First-principles data

1. monoclinic hafnium(IV) oxide (P2<sub>1</sub>/c), pair made of Nb incorporated on the Hf sublattice and Sn incorporated on the Hf sublattice, charge -2, spin 1/2, about C1 symmetry, nucleus: Hf with 7 O at 2.05 to 2.23 Å, 3.39 Å from the atom with the most spin: r2SCAN on HSE06 geometries (remark: hardly checked against measurements for such a metal; the isotropic part lacks core polarization) isotropic ¹⁷⁷Hf hyperfine coupling a 15.5 MHz, axial ¹⁷⁷Hf hyperfine coupling b (A∥ = a + 2b) 0.23 MHz